At the r2SCAN + a Boltzmann-Landauer line model level, a polycrystalline bcc W interconnect line with no liner (trench twice as deep as wide, 295 K, diffuse walls, grains as long as the conductor is wide) (remark: not checked against measurements; some of the line model's inputs missed their lab checks) shows a resistivity from phonon scattering of 4.92 μΩ cm, a resistivity added by wall scattering (10 nm wide trench) of 6.45 μΩ cm, a resistivity added by wall scattering (20 nm wide trench) of 3.17 μΩ cm, a resistivity added by grain-boundary scattering (10 nm wide trench) of 15.3 μΩ cm and a resistivity added by grain-boundary scattering (20 nm wide trench) of 7.64 μΩ cm.

According to r2SCAN + a Boltzmann-Landauer line model, a polycrystalline CsCl-type RuAl interconnect line with no liner (trench twice as deep as wide, 295 K, diffuse walls, grains as long as the conductor is wide) (remark: not checked against measurements; some of the line model's inputs missed their lab checks) has a resistivity from phonon scattering of 6.68 μΩ cm, a resistivity added by wall scattering (10 nm wide trench) of 4.14 μΩ cm and a resistivity added by wall scattering (20 nm wide trench) of 1.97 μΩ cm.